Computed values

ωB97M(2)//PBE0-D3(BJ) run on gas-phase reaction Cu3I3 → 3 CuI (remark: not checked against measurements) finished: ΔH_diss at 298 K = 567.5 kJ/mol
rev-vdW-DF2 run on dissociation of adsorbed SiH2Cl2 into SiHCl2* and H* on Si-terminated CoSi2(111) (remark: this method missed its lab check; the saddle is mainly another motion than the bond's breaking) finished: intrinsic activation energy of the surface step, from the adsorbed reactant = 0.35 eV, ETS relative to the gas-phase reactant = -0.01 eV
r2SCAN+rVV10 run on substrate-free HfO2 film with a thickness of 5 cation layers, cut parallel to the (111) plane of the polar Pca21 crystal, polar axis c, with 4 × (O replaced by 2 F) on each face per 45 Å² cell (remark: not checked against measurements) finished: cation Bader charge averaged over cation layer 1 (layer 1 at the positive polar face) = 2.72 e, cation Bader charge averaged over cation layer 2 (layer 1 at the positive polar face) = 2.67 e, cation Bader charge averaged over cation layer 3 (layer 1 at the positive polar face) = 2.67 e, cation Bader charge averaged over cation layer 4 (layer 1 at the positive polar face) = 2.67 e, cation Bader charge averaged over cation layer 5 (layer 1 at the positive polar face) = 2.74 e
r2SCAN + one-dimensional multiphonon theory with HSE06 coupling run on wurtzite GaN (P63mc), interstitial Mo, net spin 2 μB at charge +2 and 1 μB at charge +1 (remark: the carrier changes its orbital on the way; near or past the s-wave limit, so it only shows fast capture; such values missed their lab check badly, and real capture can be far faster) finished: electron-capture cross section of the +2 charge state at 300 K, direct multiphonon process = 3.1e-13 cm²
LAK on r2SCAN geometries run on amorphous InGaZnO4 of low density (4.75 g/cm³), O atom (bonded to 1 In and 2 Ga; 3.41 Å from the defect) at an O vacancy (charge +2; the missing O was bonded to 1 In, 1 Ga and 2 Zn; nearest metals Zn at 2.0 Å, Ga at 2.1 Å, Zn at 2.1 Å, In at 2.9 Å and Zn at 3.1 Å) (remark: such values missed their lab check; a learned potential made the glass) finished: nuclear quadrupole coupling constant C_Q of ¹⁷O = 5.86 MHz
r2SCAN on HSE06 geometries run on elemental silicon, point defect Co(Si), charge -2, spin 3/2, about Td symmetry, nucleus: Si with 4 Si at 2.35 to 2.36 Å, 7.71 Å from the atom with the most spin, mean of 12 alike (remark: sensitive to the k-mesh; the isotropic part lacks core polarization) finished: isotropic hyperfine interaction with the ²⁹Si nucleus = -2.02 MHz, A_dip(²⁹Si) (A∥ = A_iso + 2A_dip) = -0.33 MHz
r2SCAN on r2SCAN+rVV10 geometries run on bare α-Al2O3(0001), surface O atom (bonded to 3 Al, and to W of the adsorbate; level with the adsorbate-free surface's top heavy atom; one of 2 alike) beside reacted WF6 (split into F4W (on Al and O) and 2 × F (on Al)), coverage 0.73 per nm² (remark: other products may be lower) finished: Q_Bader of O (ground state) = -1.48 e, Bader charge on O in the core-hole state, including the charge of the hole = -0.90 e, initial-state O 1s CLS range over like atoms (max − min) = 0.15 eV
HSE06 hybrid DFT run on V_O–N complex near the a-Al2O3/a-InGa3Zn2O8 interface, 1.1 Å into the amorphous InGa3Zn2O8 from interface 1 (remark: one site in one model; the glass itself may hold the carrier; includes a wider rearrangement of the stack; an unsure charge correction; its depth differs with its charge; this method missed its lab check) finished: defect level (+4/+2) above EV of a-InGa3Zn2O8 = 1.88 eV
rev-vdW-DF2 run on solid Pd(C12H28NP2Te2)2 (C12H28NP2Te2 has SMILES CC(C)P(=[Te])(N=P([Te-])(C(C)C)C(C)C)C(C)C), molecular crystal, space group P-1, 1 formula unit per primitive cell (remark: this method missed its lab check on differences between like compounds; this functional's sublimation energies depend on the pseudopotentials) finished: electronic sublimation energy (no vibrational corrections) = 227.0 kJ/mol, heat of sublimation at 298 K (approximated as static energy − 2RT) = 222.1 kJ/mol, negative of the intermolecular lattice energy = 236.1 kJ/mol, negative of the monomer deformation energy in the crystal (−E_def) = -9.0 kJ/mol
PBE0-D3(BJ)//ωB97X-D3(BJ) run on gas-phase electron-impact dissociative ionization e + ICN → CN⁺ + I + 2e, parent molecule: cyanogen iodide finished: thermochemical onset at 0 K = 17.39 eV
HSE06 on r2SCAN+rVV10 geometries run on B3-type GaN with Sc at 25% cation-site occupancy, stress-free, one quasi-random Ga36Sc12N48 cell (remark: not checked against measurements) finished: E − Ewz = 40.6 meV per formula unit
optB88-vdW//rev-vdW-DF2 run on surface reaction Ta(CH2)(CH3)_ads → Ta(CH3)_ads + CH2_ads on Al3Ta(110), Al termination (remark: the same calculation in rev-vdW-DF2 missed its lab check; the saddle has no imaginary mode on a rigid slab) finished: intrinsic activation energy of the surface step, from the adsorbed reactant = 1.01 eV
ωB97X-D3(BJ) run on gaseous SnO2, name: tin dioxide finished: harmonic frequency ω_1 (of 4 modes, lowest first) = 172 1/cm, harmonic frequency ω_2 (of 4 modes, lowest first) = 176 1/cm, harmonic frequency ω_3 (of 4 modes, lowest first) = 825 1/cm, harmonic frequency ω_4 (of 4 modes, lowest first) = 933 1/cm
HSE06 on r2SCAN+rVV10 geometries run on 4-layer WS2 slab with stacking order AbA BcB CaC AbA, sites lettered from the bottom, anions in capitals (remark: not checked against measurements) finished: electrostatic potential offset of layer 2 relative to layer 1 (averaged over each layer's atoms, layers labelled from the bottom) = -41.8 mV, electrostatic potential offset of layer 3 relative to layer 2 (averaged over each layer's atoms, layers labelled from the bottom) = -49.1 mV, electrostatic potential offset of layer 4 relative to layer 3 (averaged over each layer's atoms, layers labelled from the bottom) = -54.1 mV
DD-PBE0 run on O-vacancy defect in a-In-Ga-Zn-O of metal composition In:Ga:Zn = 1:1:4 (atomic), 156-atom sample no. 5 (remark: a learned potential made the glass; not checked against measurements; the highest saddle's energy is only estimated; corrected for the glass's own relaxation) finished: migration energy for long-range transport measured from the global-minimum site, charge state +2 = 1.40 eV
r2SCAN+rVV10//rev-vdW-DF2 run on loss of one N(CH3)2 ligand from Al(N(CH3)2)2(Me-amd)* to give Al(N(CH3)2)(Me-amd)* + N(CH3)2* on Al3Sc(111) (Al/Sc-terminated), Me-amd: N,N'-dimethylacetamidinate (remark: this method puts whole depositions too far uphill) finished: energy of reaction with all species adsorbed separately = -0.41 eV
r2SCAN ΔSCF on r2SCAN+rVV10 geometries run on adsorbate-free Ru (0001) facet, surface Ru atom (bonded to 9 Ru, and to Si of the adsorbate; 0.1 Å above the adsorbate-free surface's top heavy atom; one of 2 alike) beside the adsorbed product of the step SiMe3* → SiMe2* + Me* (earlier: SiMe3(NMe2) dissociates at its bond to NMe2), coverage 0.99 per nm² (remark: its lab check passed, but had no case like this; the product may have lower forms) finished: EB(Ru 3d5/2) (EF = 0, calibrated to one experimental line) = 279.55 eV, Ru 3d5/2 binding energy shift relative to the substrate peak = -0.44 eV, Ru 3d5/2 XPS shift due to initial-state effects, measured from the substrate's own peak = -0.41 eV, final-state component of the Ru 3d5/2 CLS (referenced to the substrate line) = -0.03 eV
rev-vdW-DF2 run on gaseous W(C3H6N2)(CO)5 (C3H6N2 has SMILES [C-]1=[NH+]CCN1), from the crystal with space group P-1, 2 formula units per primitive cell finished: dipole moment = 8.63 D, W-C bond length (avg.) = 2.068 Å
PBEsol on HSE06 geometries run on β-Si3N4 (P63/m), C on N's site next to C on Si's site, charge +2, spin 1/2, on the N site with 3 Si at a mean 1.73 Å, about Cs symmetry, nucleus: N with 1 C at 1.44 Å and 2 Si at 1.74 Å, 1.44 Å from the atom with the most spin finished: ¹⁴N isotropic hyperfine coupling constant = -5.70 MHz, axial part b of the ¹⁴N hyperfine interaction (A∥ = a_iso + 2b) = 2.35 MHz, ¹⁴N NQCC = -3.66 MHz, Voronoi spin population of the atom = 0.044 electrons
r2SCAN meta-GGA run on amorphous mixed oxide of indium, gallium and zinc in the atomic proportions 2:1:2, In atom (bonded to 5 O; 3.43 Å from the defect) at an O vacancy holding two H (charge 0; as two H on metals; the missing O was bonded to 2 In, 1 Ga and 1 Zn; nearest metals Zn at 1.9 Å, In at 2.2 Å, Ga at 2.3 Å, In at 2.6 Å and Zn at 3.1 Å) (remark: not checked against measurements; a learned potential made the glass; includes a lasting rearrangement of the glass; with the core hole its sign may differ) finished: initial-state In 1s core-level shift (CLS) from the mean In binding energy in the defect-free film = 0.27 eV, initial-state In 1s core-level binding energy shift relative to the same atom in the defect-free structure = 0.28 eV
ωB97M-V//ωB97X-D3(BJ) run on gaseous Zr(NHMe)4, name: tetrakis(methylamido)zirconium (remark: not checked against measurements) finished: IP_vert = 8.04 eV, adiabatic ionization energy = 7.24 eV
HISS run on an O vacancy near the interface of amorphous HfO2 on amorphous InGa3Zn2O8, 2.0 Å into the amorphous HfO2 from interface 2, total charge +2, reaction: H in the O vacancy + H on a nearby anion → the vacancy + H2 (remark: one path at one site in one model; not checked against measurements) finished: barrier height for the reverse reaction = 0.13 eV
HSE06 (partly with r2SCAN force constants) + T-matrix and Boltzmann transport run on cassiterite (stannic oxide), O vacancy, neutral, 1e20 defects/cm³, averaged over directions (remark: the same calculation in r2SCAN missed its lab check; a lower structure may have been missed; this charge state may not be the stable one) finished: phonon thermal conductivity degradation (T = 300 K) = 40 %, Δ(1/κ) at 300 K = 14 m K/kW
r2SCAN on r2SCAN+rVV10 geometries run on Si36N22C28H54 model of a-SiCN:H at 39 at% H, reaction Si-C + HBr → Si-Br + H-C of one molecule with one Si-C bond, at one 1.89 Å bond picked as typical, with the attacked Si bonded to 3 N and 1 C, and the leaving C to 2 H and 2 Si at angles of 107°, 110° and 115° to the bond (remark: the same calculation in r2SCAN+rVV10 missed its lab check on reaction energies; the glass is a bond-switching model; the molecule splits at another bond first) finished: product-state energy with the free molecule plus empty glass as the zero of energy (negative = more stable) = 1.04 eV
r2SCAN meta-GGA run on amorphous mixed oxide of indium, gallium and zinc in the atomic proportions 1:3:2, O atom (neighbours Ga at 1.86 Å (which has 3 O), Zn at 2.00 Å (4 O), Zn at 2.10 Å (5 O), In at 2.19 Å (5 O); 2.54 Å from the defect) at an O vacancy (charge +1; the missing O was bonded to 2 Ga and 1 Zn; nearest metals Ga at 1.8 Å, Ga at 1.8 Å, Zn at 2.1 Å, Ga at 2.9 Å and Zn at 3.5 Å) (remark: not checked against measurements; a learned potential made the glass; this form is never the stable one in HSE06) finished: oxygen-17 isotropic hyperfine coupling (HFC) = -30.4 MHz, smallest-magnitude principal component of the oxygen-17 hyperfine interaction = -15.8 MHz, ¹⁷O HFC tensor principal value of intermediate magnitude = -15.9 MHz, largest-magnitude principal value of the ¹⁷O hyperfine tensor = -59.5 MHz
r2SCAN with half a core hole run on amorphous In-Ga-Zn oxide (In:Ga:Zn = 1:3:6), O atom (of a hydroxyl; neighbours Zn at 1.97 Å (which has 4 O), In at 2.15 Å (5 O); H at 0.970 Å; 0.97 Å from the defect) at interstitial H (charge +1; as a hydroxyl; nearest metals Zn at 2.5 Å, In at 2.5 Å, Zn at 2.8 Å, In at 2.8 Å and Zn at 2.8 Å) (remark: such values missed their lab check; a learned potential made the glass) finished: O K-edge NEXAFS onset shift referenced to the same atom without the defect = 2.25 eV, change in oxygen K-edge X-ray absorption centroid energy from that of the same atom without the defect = 1.20 eV
r2SCAN meta-GGA run on amorphous In-Ga-Zn oxide (In:Ga:Zn = 2:2:1), O atom (bonded to 1 In, 2 Ga and 1 Zn at 1.87 to 2.39 Å), defect-free, quenched sample 6 (remark: such values missed their lab check; a learned potential made the glass) finished: nuclear quadrupole coupling constant C_Q of ¹⁷O = 3.76 MHz, electric-field-gradient (EFG) asymmetry η = 0.29
r2SCAN+rVV10 run on otherwise H-terminated Si(111), reaction CH3* + H* → CH4(g) (recombinative desorption) at two neighbouring top atoms (Ge-CH3 and Ge-H), 1.15 nm² cell (remark: not checked against measurements; a state with two lone dangling bonds may have a lower, spin-polarized form) finished: reaction energy including product desorption = 1.42 eV, ΔEr to the adsorbed product state, prior to desorption = 1.33 eV, E_des (product) = 0.10 eV
HSE06 hybrid DFT run on nitrogen incorporated in place of oxygen in an amorphous oxide of In, Ga and Zn in the atomic ratio 1:4:1, at an O site originally bonded to Ga at 1.88 Å, Ga at 1.89 Å, Ga at 2.00 Å (remark: a learned potential made the glass; not checked against measurements, and a related check on crystals missed; the RPA puts such levels lower in energy; one site in one model; may include the glass's own relaxation; includes a lasting rearrangement of the glass) finished: transition level (1+/1−) below Ec = 1.48 eV
LAK + Boltzmann transport with a constant relaxation time run on NiPdP (#189), r2SCAN structure (remark: the same calculation in r2SCAN missed its lab check on Hall coefficients for a constant mean free path; a component's sign depends on the scattering that is assumed) finished: ordinary RH (B ∥ a, B → 0, 295 K) = 1.94 ×10⁻¹⁰ m³/C, low-field ordinary RH (295 K, H ∥ c) = -1.96 ×10⁻¹⁰ m³/C, low-field ordinary Hall constant at 295 K, averaged over field directions (positive if hole-like) = 0.642 ×10⁻¹⁰ m³/C
DFT-LDA run on rutile TiO2 supercell (8 formula units) with 1 In and 1 Sb substituting for Ti atoms, lowest arrangement found, stress-free, space group Cm (remark: not checked against measurements) finished: calculated bandgap = 1.9 eV
DD-r2SCAN + one-dimensional multiphonon theory with HSE06 coupling run on β-Ga2O3 (C2/m), vacancy of O next to interstitial H, on the O site with 3 Ga neighbours at a mean 1.91 Å, net spin 0 μB at charge +3 and 1 μB at charge +2, in a metastable form at charge +3 (remark: it has rearranged away from the named sites; one charge is never the lowest (negative U); the pair isn't bound at some charges; one vibration describes it poorly; from an extrapolated curve; near or past the s-wave limit, so it only shows fast capture; such values missed their lab check badly, and real capture can be far faster) finished: electron-capture cross section of the +3 charge state at 300 K, direct multiphonon process = 3.7e-13 cm²